| formula | system | theory | remark | relative enthalpy ΔH at 298 K (isolated reactants taken as zero) [kJ/mol] |
|---|---|---|---|---|
| post-reaction complex for the gas-phase ligand metathesis MoO2I2 + AlH3 → MoH(O)2I + AlH2I | spin singlet | ωB97M-V//ωB97X-D3(BJ) | not checked against measurements | -160.5 |